DFT results

* Sb1 Ta3 W2 [Pmm2]: r2SCAN+rVV10 G 103 GPa, modulus of elasticity 269 GPa
* UW4C4 [I4/m]: r2SCAN G 117 GPa, modulus of elasticity 300 GPa